First-principles data

Task: estimate the transition-state theory on RPBE//r2SCAN+rVV10 result for the reaction PH3(g) → PH2* + H* (dissociative adsorption) at the two atoms of one dimer (bare Si and bare Si) on clean dimer-reconstructed Si(001)-2×1, four dimers per supercell (1.18 nm² supercell) (remark: r2SCAN+rVV10 missed its lab check on barriers).
Answer: log10 of the rate of crossing the barrier in s⁻¹ (from the gas at 1 Torr, per free site, 600 °C) 2.3, log10 of the rate of crossing the barrier in s⁻¹ (from the gas at 1 Torr, per free site, 800 °C) 2.4, log10 of the rate of crossing the barrier in s⁻¹ (from the gas at 1 Torr, per free site, 1000 °C) 2.5, log10 of the rate constant of crossing the barrier in s⁻¹ (from the adsorbed state, 400 °C) 8.2, log10 of the rate constant of crossing the barrier in s⁻¹ (from the adsorbed state, 600 °C) 9.2 and log10 of the rate constant of crossing the barrier in s⁻¹ (from the adsorbed state, 800 °C) 9.8

Q: What does transition-state theory on HSE06-D3(BJ)//r2SCAN+rVV10 with a CCSD(T) cluster correction give for the etch step (*O)3GeF + HF(g) → (*O)2GeF2 + *OH (HF breaking the Ge-O back bond; Ge in place of the reacting Si atom) on α-cristobalite SiO2(101) with 4.9 single silanols per nm² (1.63 nm² cell) (remark: r2SCAN+rVV10 missed its lab check on barriers; a lower path may exist)?
A: The log10 of the rate of crossing the barrier in s⁻¹ (from the gas at 1 Torr, per free site, 25 °C) is -14.6, the log10 of the rate of crossing the barrier in s⁻¹ (from the gas at 1 Torr, per free site, 250 °C) is -7.3, the log10 of the rate of crossing the barrier in s⁻¹ (from the gas at 1 Torr, per free site, 600 °C) is -3.4, the log10 of the rate constant of crossing the barrier in s⁻¹ (from the adsorbed state, 25 °C) is -14.2, the log10 of the rate constant of crossing the barrier in s⁻¹ (from the adsorbed state, 250 °C) is -2.9 and the log10 of the rate constant of crossing the barrier in s⁻¹ (from the adsorbed state, 600 °C) is 3.1.

Q: What does transition-state theory on HSE06-D3(BJ)//r2SCAN+rVV10 give for the reaction SiH3CH3(g) → SiH2CH3* + H* (dissociative adsorption) at the two atoms of one dimer (bare Ge and bare Ge) on Si(001)-(2×1) with all other surface sites capped by H (2.36 nm² supercell) (remark: r2SCAN+rVV10 missed its lab check on barriers)?
A: The log10 of the rate of crossing the barrier in s⁻¹ (from the gas at 1 Torr, per free site, 400 °C) is 1.6, the log10 of the rate of crossing the barrier in s⁻¹ (from the gas at 1 Torr, per free site, 600 °C) is 1.7, the log10 of the rate of crossing the barrier in s⁻¹ (from the gas at 1 Torr, per free site, 800 °C) is 1.8, the log10 of the rate of crossing the barrier in s⁻¹ (from the gas at 1 Torr, per free site, 1000 °C) is 1.9, the log10 of the rate constant of crossing the barrier in s⁻¹ (from the adsorbed state, 400 °C) is 8.1 and the log10 of the rate constant of crossing the barrier in s⁻¹ (from the adsorbed state, 600 °C) is 9.0.

Task: estimate the transition-state theory on RPBE//r2SCAN+rVV10 result for the etch step CH2F2(g) → CH2F (on 1 O) + F (on 1 Zr) (CH2F2 breaking its C-F bond) on clean monoclinic ZrO2(-111) surface (cell area 1.33 nm²) (remark: not checked against measurements).
Answer: log10 of the rate of crossing the barrier in s⁻¹ (from the gas at 1 Torr, per free site, 25 °C) -23.9, log10 of the rate of crossing the barrier in s⁻¹ (from the gas at 1 Torr, per free site, 250 °C) -13.1 and log10 of the rate of crossing the barrier in s⁻¹ (from the gas at 1 Torr, per free site, 600 °C) -7.0

Q: What does transition-state theory on HSE06-D3(BJ)//r2SCAN+rVV10 give for the etch step (*N)2(*NH)Si(OH) + HCl(g) → (*N)(*NH)SiCl(OH) + *NH (HCl breaking the Si-N back bond (to *N)) on β-Si3N4(0001) surface with 6.0 OH groups and 6.0 NH groups per nm² (cell area 1.50 nm²) (remark: r2SCAN+rVV10 missed its lab check on barriers; the surface is metastable, as it has a lower form)?
A: The log10 of the rate of crossing the barrier in s⁻¹ (from the gas at 1 Torr, per free site, 25 °C) is -42.0, the log10 of the rate of crossing the barrier in s⁻¹ (from the gas at 1 Torr, per free site, 250 °C) is -23.0, the log10 of the rate of crossing the barrier in s⁻¹ (from the gas at 1 Torr, per free site, 600 °C) is -12.8, the log10 of the rate constant of crossing the barrier in s⁻¹ (from the adsorbed state, 25 °C) is -37.7, the log10 of the rate constant of crossing the barrier in s⁻¹ (from the adsorbed state, 250 °C) is -16.3 and the log10 of the rate constant of crossing the barrier in s⁻¹ (from the adsorbed state, 600 °C) is -4.9.

Task: estimate the transition-state theory on HSE06-D3(BJ)//r2SCAN+rVV10 result for the reaction CBr4(g) → CBr3* + Br* (dissociative adsorption; CBr3 goes to the As atom and Br to the Ga atom) at two bonded surface atoms (bare Ga and bare As) on clean cation-polar (A) GaAs(111)-2×2 surface (1.66 nm² supercell) (remark: r2SCAN+rVV10 missed its lab check on barriers; its electronic state is in doubt).
Answer: log10 of the rate of crossing the barrier in s⁻¹ (from the gas at 1 Torr, per free site, 400 °C) 3.2, log10 of the rate of crossing the barrier in s⁻¹ (from the gas at 1 Torr, per free site, 550 °C) 3.0, log10 of the rate of crossing the barrier in s⁻¹ (from the gas at 1 Torr, per free site, 700 °C) 2.9, log10 of the rate constant of crossing the barrier in s⁻¹ (from the adsorbed state, 400 °C) 9.1, log10 of the rate constant of crossing the barrier in s⁻¹ (from the adsorbed state, 550 °C) 9.8 and log10 of the rate constant of crossing the barrier in s⁻¹ (from the adsorbed state, 700 °C) 10.3

Task: estimate the transition-state theory on r2SCAN+rVV10 result for the reaction GeH4(g) → GeH3* + H* (dissociative adsorption) at the two atoms of one dimer (bare Si and bare Si) on clean, fully strained Si0.75Ge0.25(001)-2×1, lattice-matched in plane to Si (strain −1.0%) (2.36 nm² supercell) (remark: this method missed its lab check on barriers; one random arrangement of the alloy).
Answer: log10 of the rate of crossing the barrier in s⁻¹ (from the gas at 1 Torr, per free site, 400 °C) 2.8, log10 of the rate of crossing the barrier in s⁻¹ (from the gas at 1 Torr, per free site, 600 °C) 2.9, log10 of the rate of crossing the barrier in s⁻¹ (from the gas at 1 Torr, per free site, 800 °C) 3.0, log10 of the rate of crossing the barrier in s⁻¹ (from the gas at 1 Torr, per free site, 1000 °C) 3.1, log10 of the rate constant of crossing the barrier in s⁻¹ (from the adsorbed state, 400 °C) 9.6 and log10 of the rate constant of crossing the barrier in s⁻¹ (from the adsorbed state, 600 °C) 10.2

Q: What does transition-state theory on r2SCAN+rVV10 give for the reaction H2(g) + Cl* → H* + HCl(g) (exchange with a surface group; the two bonds swap partners) at a surface Si atom on chlorine-covered silicon (001)-2×1 surface with a single subsurface carbon atom immediately under the reacting site (2.36 nm² supercell) (remark: not checked against measurements)?
A: The log10 of the rate of crossing the barrier in s⁻¹ (from the gas at 1 Torr, per free site, 400 °C) is -10.4, the log10 of the rate of crossing the barrier in s⁻¹ (from the gas at 1 Torr, per free site, 600 °C) is -7.1, the log10 of the rate of crossing the barrier in s⁻¹ (from the gas at 1 Torr, per free site, 800 °C) is -5.0 and the log10 of the rate of crossing the barrier in s⁻¹ (from the gas at 1 Torr, per free site, 1000 °C) is -3.6.